Computed values

sodium manganese phosphate (NaMnPO$_{4}$) in R-3 by r²SCAN+U -> ΔE$_{f}$ -2.4 eV per atom
Tl$_{2}$SiOF$_{4}$ in P4/mbm by DFT (r2SCAN) -> ΔE$_{f}$ -2.6 eV per atom
Cr$_{2}$SiB$_{2}$ in P6$_{3}$/mmc, no spin by DFT (r2SCAN) -> ΔE$_{f}$ -0.3 eV per atom
intermetallic ScMgOsSn in F-43m by DFT (r2SCAN) -> ΔE$_{f}$ -0.1 eV per atom